DFT results

compound & system & functional & remark & result \\
\hline
isolated TiO$_2$(100) slab of 8 cation layers cleaved from bulk anatase (I41/amd) & 2×1 cell, 3 O replaced by 2 N, done 2 times on each face per 72 Å² & r2SCAN+rVV10 & not checked against measurements & effective coordination number in cation layer 1 (counted from the surface, mean of both faces) 3.8; effective coordination number in cation layer 2 (counted from the surface, mean of both faces) 5.2; effective coordination number in cation layer 3 (counted from the surface, mean of both faces) 5.9; effective coordination number in cation layer 4 (counted from the surface, mean of both faces) 5.9 \\
free-standing 6-cation-layer film of BCT-ZnO (P42/mnm) with (100) faces & 4 H$_2$O adsorbed per side per 36 Å², (2×1) surface unit cell, indices of the 5.5 × 5.5 × 3.3 Å bulk cell & r2SCAN+rVV10 & not checked against measurements & effective coordination number in cation layer 1 (counted from the surface, mean of both faces) 3.9; effective coordination number in cation layer 2 (counted from the surface, mean of both faces) 4.0; effective coordination number in cation layer 3 (counted from the surface, mean of both faces) 4.0 \\
unsupported (0001) nanosheet of 6 cation layers taken from the wurtzite polymorph of GaN (P6_3mc) & (2×2) cell, NH$_2$⁻(ads) on the (+) face, H⁺(ads) on the (−) face, 1 of each per 35 Å² & r2SCAN+rVV10 & not checked against measurements; without spin, though a triplet is lower in r2SCAN+rVV10; it may have no barrier to the lower form; only metastable & effective coordination number in cation layer 1 (counted from the polarization's positive face) 3.4; effective coordination number in cation layer 2 (counted from the polarization's positive face) 3.9; effective coordination number in cation layer 3 (counted from the polarization's positive face) 4.0; effective coordination number in cation layer 4 (counted from the polarization's positive face) 4.0; effective coordination number in cation layer 5 (counted from the polarization's positive face) 4.0; effective coordination number in cation layer 6 (counted from the polarization's positive face) 3.8 \\
freestanding polar orthorhombic (Pmn2_1) HfO$_2$ (100) slab with 8 cation layers & planes indexed using lattice constants 3.4, 5.1, 3.8 Å, after adsorption of 3 H$_2$O on each face of the 39 Å² cell & r2SCAN+rVV10 & not checked against measurements & effective coordination number in cation layer 1 (counted from the surface, mean of both faces) 6.2; effective coordination number in cation layer 2 (counted from the surface, mean of both faces) 6.8; effective coordination number in cation layer 3 (counted from the surface, mean of both faces) 6.7; effective coordination number in cation layer 4 (counted from the surface, mean of both faces) 6.7 \\
a free-standing (100) film of 6 cation layers cut from monoclinic (P21/c) Hf0.5Zr0.5O2 & Hf and Zr in alternate planes, with 1 × (O replaced by 2 F) on each face per 27 Å² cell & r2SCAN+rVV10 & not checked against measurements & effective coordination number in cation layer 1 (counted from the surface, mean of both faces) 5.5; effective coordination number in cation layer 2 (counted from the surface, mean of both faces) 6.7; effective coordination number in cation layer 3 (counted from the surface, mean of both faces) 6.8 \\
unsupported orthorhombic GeO$_2$(110) film (α-PbO$_2$ type, Pbcn, 4 cation layers) & planes indexed using lattice constants 4.3, 5.3, 4.8 Å, after adsorption of 3 H$_2$O on each face of the 33 Å² cell & r2SCAN+rVV10 & not checked against measurements & effective coordination number in cation layer 1 (counted from the surface, mean of both faces) 5.9; effective coordination number in cation layer 2 (counted from the surface, mean of both faces) 6.0 \\